{"formula": "AgMgSb", "sg": "P6_3mc", "xc": "DFT-r2SCAN", "volumetric mass density [g cm⁻³]": 6.209, "average nearest-neighbor distance [Å]": 2.818, "unit-cell parameter a [Å]": 4.538, "c-axis lattice parameter [Å]": 7.615, "⟨d⟩ from the Mg site to its 14 NNs [Å]": 3.346}
{"formula": "ordered AlP0.25As0.25Sb0.5", "sg": "P-4m2", "xc": "SCAN+rVV10", "me* [m_0]": 0.21}
{"formula": "Zr4PdZn", "sg": "P4/mmm", "xc": "DFT-PBEsol", "atomic volume [Å^3/atom]": 19.5}
{"formula": "Cl2CuK", "sg": "I-42d", "case": "+1.5% biaxial strain parallel to (001)", "xc": "CHGNet 0.3.0 (machine-learned potential)", "atomic volume [Å^3/atom]": 25.0}